{"formula": "O6Sn2Ti", "sg": "P-31m, No. 162", "xc": "DFT-PBEsol", "remark": "without LO-TO splitting", "top zone-centre optical mode [cm-1]": 697}
{"formula": "Ga2Sc", "sg": "Cmcm, No. 63", "xc": "r2SCAN+D3(BJ)", "ΔH_f [eV/atom]": -0.50}
{"formula": "Ba2ZnO2Br2", "sg": "C2/m", "xc": "DFT-PBEsol", "total (electronic + ionic) dielectric constant": 11.8}
{"formula": "Ag5Mg4PdSn2", "sg": "Cm, No. 8", "xc": "DFT-PBEsol", "ΔH_f [eV/atom]": -0.27}
{"formula": "Ba3CaN2O", "sg": "P4/mmm, No. 123", "xc": "DFT-PBEsol", "electronic density of states near the Fermi level (within about 0.2 eV) [states/eV per atom]": 0.817}
{"formula": "In5Ni6Sn", "sg": "R32, No. 155", "case": "shear strain of +0.75% between the [0001] and [1-100] directions", "xc": "DFT (r2SCAN)", "softest optical mode frequency at q = 0 (negative if unstable) [cm-1]": 65.84}
{"formula": "HfN2Ta", "sg": "P6_3/mmc, No. 194", "xc": "DFT-PBEsol", "phonon-induced electrical resistivity parallel to the basal plane at 300 K [μΩ·cm]": 55.64, "phonon-limited electrical resistivity ρ_c at 300 K [μΩ·cm]": 32.54, "λ": 1.265, "electronic mean free path ℓ at 300 K [nm]": 2.367}
{"formula": "Al2Ca3Te6", "sg": "R3, No. 146", "xc": "DFT (r2SCAN)", "remark": "without LO-TO splitting", "top zone-centre optical mode [cm-1]": 332}
{"formula": "Au4KNb2S8Tl", "sg": "Pm, No. 6", "xc": "vdW-DF-C09", "remark": "doubtful: it includes the strain energy of another functional's geometry", "ΔH_f [eV/atom]": -0.64}
{"formula": "Al3As2In4Sb5", "sg": "R3m, No. 160", "case": "uniaxial [0001] strain of +1%", "xc": "DFT (r2SCAN)", "strain-induced change in total energy [meV atom⁻¹]": 0.858, "applied uniaxial stress (σ > 0 for tension) [GPa]": 0.896}
{"formula": "Br2HY", "sg": "P6_3/mmc, No. 194", "xc": "HSE06+D3(BJ)", "ΔH_f [eV/atom]": -1.91}
{"formula": "Al2BaGa2", "sg": "I4/mmm, No. 139", "xc": "DFT (LDA)", "calculated electronic band gap [eV]": 0.00}